Formula  Space group  System  Functional  Remark  Result
Pt8Al21  I41/a  -  r²SCAN+rVV10//rev-vdW-DF2  -  harmonic enthalpy of formation at 298 K -0.791 eV/atom
two-atom system of uncharged N and K in free space  -  lowest electronic state found, the interaction energy over the bare nuclei's repulsion  scalar-relativistic r²SCAN  not checked against measurements  screening function (0.35 Å apart) 0.163; screening function (0.4 Å apart) 0.135; screening function (0.45 Å apart) 0.114; screening function (0.5 Å apart) 0.0971; screening function (0.6 Å apart) 0.0691; screening function (0.7 Å apart) 0.0462
a (001) superlattice of rutile TiO2 and SnO2  -  3 and 1 cation planes in turn, stress-free, space group Imma, the ideal rutile cell's axes a ≤ b  PBEsol  the same calculation in r2SCAN+rVV10 missed its lab check; undoped rutile TiO2 comes out much too soft  soft-mode frequency along a 74 cm-1; soft-mode frequency along b 74 cm-1; soft-mode frequency along c 72 cm-1; soft-mode share of the ionic permittivity along a 0.71; soft-mode share of the ionic permittivity along b 0.71; soft-mode share of the ionic permittivity along c 0.78
gas-phase ion-pair formation e⁻ + Mo(CO)5(PMe3) → Mo(CO)5⁻ + PMe3⁺ + e⁻  -  -  ωB97M-V//ωB97X-D3(BJ)  not checked against measurements  thermochemical threshold energy at 0 K 7.95 eV
Pca2_1 HfO2 (111) slab in vacuum (5 cation layers)  -  polar axis c, in-plane lattice relaxed, with areas as cut, bare  r²SCAN+rVV10  not checked against measurements; includes the effect of the field from its faces' net charge  excess energy per surface area (mean of both faces, relative to the crystal) 1.727 J/m²; energy relative to the bulk monoclinic (P21/c) phase 529.0 meV per cation
NiAl(110) slab with one Sn atom substituted at the Al site 2.1 Å below its Al/Ni-terminated surface  -  -  r²SCAN+rVV10 on rescaled rev-vdW-DF2 geometries  the same calculation in rev-vdW-DF2 missed its lab check on pure metals  substitution energy (Sn taken from solid α-Sn, Al returned to solid Al) 1.67 eV; segregation energy (from the like site 4.2 Å deep, negative if this site is favored) -0.02 eV
Pd single atom on pristine 1T-phase TiS2 monolayer, free-standing  -  -  r²SCAN+rVV10  not checked against measurements  barrier to pass through the sheet from where it lands 2.35 eV
H-containing amorphous SiBCN (8 at.% H, simulated as Si28B24N54C8H10)  -  reaction Si-C + NH3 → Si-NH2 + H-C of one molecule with one Si-C bond, at one 1.88 Å bond picked as typical, with the attacked Si bonded to 3 N and 1 C, and the leaving C to 1 B and 3 Si at angles of 77°, 99° and 115° to the bond  r²SCAN+rVV10  barely checked against measurements; the glass is a bond-switching model; other bonds change too; this glass's gap and easiest reactions may be those of defects; probably about 0.2 eV too low, to judge by coupled cluster on molecules; the highest of 2 saddles; the H passes by way of another atom; a higher saddle may lie on the way; the search may have missed a lower form; counted from a lower form of the glass  transition-state energy (relative to the free gas and the empty glass) 2.90 eV